B2PAs (space group P-4m2, tetragonal), +1.5% biaxial strain in the (100) plane; optB86b-vdW; strain energy 6.641 meV atom⁻¹; average in-plane stress (σxx + σyy)/2 (tensile > 0) 5.479 GPa
stannite-type Cu2ZnGeSe4, -3.6% uniaxial strain along [100]; SG4; strain energy 3.974 meV atom⁻¹; σ_uniaxial (tensile > 0) -1.557 GPa
Li2O (space group P42/mnm, tetragonal), +1.5% uniaxial strain along [100], other dimensions held; r2SCAN; strain energy 0.034 meV atom⁻¹; σ_uniaxial (tensile > 0) 1.221 GPa
HfO2 (space group Pca21), +0.5% uniaxial strain along [100]; r2SCAN; strain energy 0.280 meV atom⁻¹; σ_uniaxial (tensile > 0) 1.601 GPa
bct Si (space group I4/mmm, tetragonal), +1.5% uniaxial strain along [001]; spline MEAM (force field); strain energy 2.282 meV atom⁻¹; σ_uniaxial (tensile > 0) 2.320 GPa
ordered Hg0.4Cd0.6S0.8Se0.2 (space group R3m, rhombohedral), +2% biaxial strain in the (0001) plane; Stillinger-Weber (force field); strain energy 7.537 meV atom⁻¹; average in-plane stress (σxx + σyy)/2 (tensile > 0) 2.304 GPa
InAl2As3 (space group Imm2, orthorhombic), -3.6% biaxial strain in the (001) plane; r2SCAN; strain energy 22.77 meV atom⁻¹; average in-plane stress (σxx + σyy)/2 (tensile > 0) -4.284 GPa
Pb2SnSe2Te (space group P-3m1, trigonal), +3% biaxial strain in the (10-10) plane; rev-vdW-DF2; strain energy 12.45 meV atom⁻¹; average in-plane stress (σxx + σyy)/2 (tensile > 0) 2.033 GPa
SrCa4O5 (space group C2/m), +0.8% biaxial strain in the (001) plane; MACE-MPA-0 (machine-learned potential); strain energy 1.280 meV atom⁻¹; average in-plane stress (σxx + σyy)/2 (tensile > 0) 1.697 GPa
In2S3 (space group Imm2), -1% uniaxial strain along [100]; r2SCAN; strain energy 0.565 meV atom⁻¹; σ_uniaxial (tensile > 0) -0.653 GPa
MgSbO2F (space group P21/m, monoclinic), -2% uniaxial strain along [001]; r2SCAN+rVV10+SOC; strain energy 1.600 meV atom⁻¹; σ_uniaxial (tensile > 0) -1.945 GPa
Sr2AlO3H (space group I4mm, tetragonal), +3% biaxial strain in the (110) plane, other dimensions held; SevenNet-0 (machine-learned potential); strain energy 14.55 meV atom⁻¹; average in-plane stress (σxx + σyy)/2 (tensile > 0) 5.401 GPa